r2SCAN meta-GGA run on S substituting for Al at the NiAl(110)/Si-terminated 3C-SiC(111) coincidence interface, 1 solute per 1.16 nm², 10:14 surface unit cell match, twist angle 10.9°, SiC strain 1.4% and -0.6% (remark: not checked against measurements; an idealized interface, with no sites tried inside the SiC; includes a transfer of charge that parted faces wouldn't have) finished: surface segregation energy from a substitutional site in bulk NiAl to the SiC fracture surface (negative if favorable) = -2.76 eV